Simulation summary

We ran PBEsol on HSE06 geometries on the Ca_Ga–S_N pair in GaN (net charge +1, electron spin 1/2, roughly Cs local symmetry) and found that its net spin on all the Ca atoms is 0.03 electrons, its net spin on all the Ga atoms is 0.00 electrons, its net spin on all the N atoms is 0.96 electrons and its net spin on all the S atoms is 0.01 electrons.
We ran DD-PBE0 on HSE06 geometries on the Ca_Hf–N_O pair in monoclinic HfO2 (spin-1 defect with charge +1, at the oxygen site surrounded by 3 hafnium atoms at an average of 2.08 Å, symmetry close to C1) and found that its net spin on all the Ca atoms is 0.02 electrons, its net spin on all the Hf atoms is 0.04 electrons, its net spin on all the N atoms is 1.32 electrons and its net spin on all the O atoms is 0.62 electrons.
When the Ca_Y–Si_Y pair in C-type Y2O3 (charge state -1, total spin 1/2, Y sites with CN = 6 (avg. Y–O 2.28 Å) and CN = 6 (avg. 2.28 Å), point group ≈ C1) is calculated with r²SCAN on HSE06 geometries (remark: this charge is never the stable one), the net spin on all the Ca atoms is 0.00 electrons, the net spin on all the O atoms is 0.38 electrons, the net spin on all the Si atoms is 0.01 electrons and the net spin on all the Y atoms is 0.61 electrons.